First-principles data

Q³ α-cristobalite SiO2(101) surface (4.9 SiOH nm⁻²), band of the C-C stretch of CH bonded to two C and Hf (the lower in wavenumber of 2 such; 2 modes per cell) at the reacting site after the step O-H* + HfCp2Me2 → O-Hf(C5H5)2Me* + CH4, in-plane cell area of 1.6 nm² by r2SCAN+rVV10 (remark: such values missed their lab check in r2SCAN+rVV10; the product may have lower forms) -> intensity-weighted mean harmonic frequency 1152 cm^-1, harmonic freq. (deuterated, H → D) 1093 cm^-1
β-Si3N4(0001) functionalized with NH2 at 6.0/nm² and NH at 6.0/nm², band of the Hf-N stretch of NH2 bonded to Hf (the higher in wavenumber of 2 such; one mode per cell) at the reacting site after the step N-HfCl2(NH2)* + NH3 → N-HfCl(NH2)2* + HCl (earlier: HfCl4 binds at N-H and loses Cl as HCl, then NH3 replaces the grafted group's Cl with NH2, releasing HCl), in-plane cell area of 1.5 nm² by rev-vdW-DF2 (remark: such values missed their lab check in r2SCAN+rVV10; the product may have lower forms; less sure, as it couples to atoms that were held) -> harmonic wavenumber 536 cm^-1